## TiZr7Ni8 (I4/mmm)
PBEsol results
net magnetic moment μ: 0.08 μ_B/atom

## Al3Mn (Fmmm)
r2SCAN results
net magnetic moment μ: 0.48 μ_B/atom

## Al3CoRhRu(11-20) surface (P3m1), film 4.1 angstroms in thickness
PBEsol results
net magnetic moment μ: 0.23 μ_B/atom

## MnCu4In (P63mc), (10-10) surface, 8.4 Å film
HSE06 results
net magnetic moment μ: 0.72 μ_B/atom

## HoOH (F-43m)
PBEsol results
net magnetic moment μ: 1.33 μ_B/atom

## Ni2SrF6 (P-31m)
r2SCAN results
net magnetic moment μ: 0.44 μ_B/atom

## Li2ReBr6 (P-31m), sheet, 2 layers
r2SCAN results
remark: not the ground state
net magnetic moment μ: 0.33 μ_B/atom

## Nb2Cu, (001) film, about 9 Å thick, with V for the outermost Nb
LDA results
net magnetic moment μ: 0.00 μ_B/atom

## MnHf2Ba3O9 (P-3m1)
HSE06 results
net magnetic moment μ: 0.20 μ_B/atom

## Zn5Pd6Fe(100) surface (C2/m), film 6.5 angstroms in thickness
PBEsol results
net magnetic moment μ: 0.30 μ_B/atom

## FeCuSb2Te2 (Pmc21)
LDA results
remark: not the ground state
net magnetic moment μ: 0.39 μ_B/atom

## Cu8GdYb3 (P-4m2)
PBEsol results
remark: 4f moments left out
net magnetic moment μ: 0.60 μ_B/atom

## Ni2Fe3Mn(110) surface (P4mm), film 8.0 angstroms in thickness
HSE06 results
net magnetic moment μ: 2.47 μ_B/atom

## IrSr2BaO6 (C2/m)
MS0 results
net magnetic moment μ: 0.00 μ_B/atom

## Pt5Co(10-10) surface (P-62m), film 16.4 angstroms in thickness
HSE06 results
net magnetic moment μ: 0.78 μ_B/atom

## In2Pd4Ti3 (P-3m1)
HSE06 results
net magnetic moment μ: 0.27 μ_B/atom

## MnFeGe (Pnma), (001) surface, 11.2 Å film
PBEsol results
net magnetic moment μ: 1.71 μ_B/atom

## TiRbSe2(001) surface (C2/c), film 8.3 angstroms in thickness
HSE03 results
net magnetic moment μ: 0.25 μ_B/atom

## Tl3Sm (Pm-3m)
r2SCAN results
net magnetic moment μ: 1.51 μ_B/atom

## Pt4Ni3CoFe4 (Imm2)
PBEsol results
net magnetic moment μ: 1.41 μ_B/atom

## Co2Mn3(001) surface (C2/c), film 8.7 angstroms in thickness
LDA results
remark: doubtful
net magnetic moment μ: 0.76 μ_B/atom

## BiAgPd4Ni2 (P4/mmm)
HSE06 results
net magnetic moment μ: 0.25 μ_B/atom

## alpha-TiCl3, 2D form, 2L
LDA results
net magnetic moment μ: 0.25 μ_B/atom

## Ni2Pt2Co(11-20) surface (R3m), film 9.2 angstroms in thickness
r2SCAN results
net magnetic moment μ: 0.90 μ_B/atom

## VZnO3(001) surface (P-1), film 19.9 angstroms in thickness
PBEsol results
net magnetic moment μ: 0.20 μ_B/atom

## Cm3CdO4 (Pm-3m)
PBEsol results
remark: not the ground state
net magnetic moment μ: 2.51 μ_B/atom

## U2SbN2 (I4/mmm)
PBEsol+SOC results
net magnetic moment μ: 0.48 μ_B/atom

## Co2Cr(001) surface (Cmcm), film 5.9 angstroms in thickness
PBEsol results
remark: doubtful
net magnetic moment μ: 0.17 μ_B/atom

## Zn2PtCo(110) surface (Fm-3m), film 4.2 angstroms in thickness
HSE03 results
net magnetic moment μ: 0.50 μ_B/atom

## CoAgAl2 (P-3m1), (11-20) surface, 8.5 Å film
HSE06 results
net magnetic moment μ: 0.35 μ_B/atom

## RhMnBaP2(100) surface (I-4m2), film 3.9 angstroms in thickness
HISS results
net magnetic moment μ: 0.87 μ_B/atom

## Zn8Pt2Mn(001) surface (Immm), film 10.5 angstroms in thickness
HISS results
remark: not the ground state
net magnetic moment μ: 0.34 μ_B/atom